Mg2Pt2ZnIn in P-4m2 / vdW-DF-cx (remark: doubtful) / density of states N(E) averaged over approximately E<sub>F</sub> ± 0.4 eV 0.397 states/eV per atom
Nb5SiAs2 in C2/c, neutral H interstitial, 32-atom cell / optB88-vdW / density of states N(E) averaged over approximately E<sub>F</sub> ± 0.4 eV 0.554 states/eV per atom
Pd2Ni12Ge7 in P-6 / optB88-vdW / density of states N(E) averaged over approximately E<sub>F</sub> ± 0.4 eV 0.429 states/eV per atom
Ta<sub>4</sub>NiAl in No. 124, Ga substitutional on Al, 1 out of 4 / r2SCAN+SOC / density of states N(E) averaged over approximately E<sub>F</sub> ± 0.4 eV 0.679 states/eV per atom
Li<sub>2</sub>AuSn<sub>2</sub> in No. 70, Ag substitutional on Au, 1 out of 6 / r²SCAN / density of states N(E) averaged over approximately E<sub>F</sub> ± 0.4 eV 0.238 states/eV per atom
Cr<sub>2</sub>GaSe<sub>4</sub> in No. 227 / vdW-DF2 / density of states N(E) averaged over approximately E<sub>F</sub> ± 0.4 eV 0.409 states/eV per atom / spin polarization near E<sub>F</sub> 10.16 % / max. atomic spin moment m<sub>s</sub> 2.999 μ_B
Ta<sub>4</sub>AlS<sub>8</sub> in No. 119, neutral N in an interstitial position, 26-atom supercell / GGA-PBEsol / density of states N(E) averaged over approximately E<sub>F</sub> ± 0.4 eV 0.349 states/eV per atom
La2Au3Zn4Ga in P-4m2, neutral Au-on-La antisite, 30-atom cell / r2SCAN+SOC / density of states N(E) averaged over approximately E<sub>F</sub> ± 0.4 eV 0.491 states/eV per atom
B11 TiAu, Cd substitutional on Au, 1 out of 16 / GGA-PBEsol / density of states N(E) averaged over approximately E<sub>F</sub> ± 0.4 eV 0.587 states/eV per atom
Pt<sub>2</sub>Ge in No. 157, Ti substitutional on Ge (site 1 of 2), 1 out of 9 / r²SCAN / density of states N(E) averaged over approximately E<sub>F</sub> ± 0.4 eV 0.257 states/eV per atom
Ca<sub>2</sub>RhZn<sub>3</sub> in No. 166 / LAK / density of states N(E) averaged over approximately E<sub>F</sub> ± 0.4 eV 0.547 states/eV per atom
Ti<sub>4</sub>C<sub>2</sub>SbP in No. 187 / r²SCAN / density of states N(E) averaged over approximately E<sub>F</sub> ± 0.4 eV 0.482 states/eV per atom
Co<sub>2</sub>Ni<sub>3</sub>Si<sub>10</sub> in No. 139 / HSE / density of states N(E) averaged over approximately E<sub>F</sub> ± 0.4 eV 0.128 states/eV per atom
LaGa<sub>2</sub>Si<sub>2</sub> in No. 164 / r²SCAN / density of states N(E) averaged over approximately E<sub>F</sub> ± 0.4 eV 0.366 states/eV per atom
YRh2Sn in I4/mmm, Ga substituting for Sn, 1 in 8 / HSE / density of states N(E) averaged over approximately E<sub>F</sub> ± 0.4 eV 0.256 states/eV per atom
Al<sub>4</sub>Ti<sub>3</sub>C<sub>6</sub> in No. 166 / r²SCAN / density of states N(E) averaged over approximately E<sub>F</sub> ± 0.4 eV 0.154 states/eV per atom
TaNbPd in No. 129, neutral Ta vacancy, 24-atom supercell / r2SCAN+SOC / density of states N(E) averaged over approximately E<sub>F</sub> ± 0.4 eV 0.764 states/eV per atom
VPt<sub>3</sub> in No. 221 / HSE / density of states N(E) averaged over approximately E<sub>F</sub> ± 0.4 eV 0.454 states/eV per atom / spin polarization near E<sub>F</sub> 35.08 % / max. atomic spin moment m<sub>s</sub> 1.878 μ_B [experiment: VPt3 (phase not stated): ordered moment 1 μB (for V, 1.7 K, atomically ordered)]
FeRhNi<sub>2</sub> in No. 123, Cu substitutional on Fe, 12.5% Cu-doped / GGA-PBEsol / density of states N(E) averaged over approximately E<sub>F</sub> ± 0.4 eV 1.107 states/eV per atom / spin polarization near E<sub>F</sub> -10.73 % / total magnetic moment per cell 33.9 μ_B / max. atomic spin moment m<sub>s</sub> 2.863 μ_B
NiBiSe in P213 / HISS / density of states N(E) averaged over approximately E<sub>F</sub> ± 0.4 eV 0.355 states/eV per atom
BaMg<sub>6</sub>Ag<sub>4</sub> in No. 187, Ca substitutional on Mg (11-fold site), 1 out of 18 / WC / density of states N(E) averaged over approximately E<sub>F</sub> ± 0.4 eV 0.529 states/eV per atom
MgY<sub>3</sub>Pd<sub>4</sub> in No. 123, neutral Pd-on-Mg antisite, 32-atom supercell / HSE / density of states N(E) averaged over approximately E<sub>F</sub> ± 0.4 eV 0.423 states/eV per atom
La<sub>2</sub>Ir<sub>3</sub>Ni in No. 166 / LAK / density of states N(E) averaged over approximately E<sub>F</sub> ± 0.4 eV 0.636 states/eV per atom
YC<sub>2</sub> in No. 12, N substitutional on C (next to 1 C), 1 out of 16 / r²SCAN / density of states N(E) averaged over approximately E<sub>F</sub> ± 0.4 eV 0.133 states/eV per atom